Simulation summary

Calculations on the gas-phase abstraction pathway from SiH2I2 + GeH3 to SiH2I + GeH3I with ωB97X-D3(BJ) yield a Ge-I distance (new bond in the second product) of 2.49 Å, a Ge-I Mayer bond order (new bond in the second product) of 1.04 and a Hirshfeld charge on the Ge in the second product of 0.27 e.